compound & symmetry & case & functional & reciprocal of the direction-averaged inverse hole effective mass [m_e] \\
\hline
SnGe$_5$N$_8$ & R$\bar{3}$m & -2.4% equibiaxial strain in (11$\bar{2}$0) & PBE+D3(BJ) & 0.974 \\
Al$_5$GaIn$_2$N$_8$ & P3m1 & - & DFT-PBE & 0.782 \\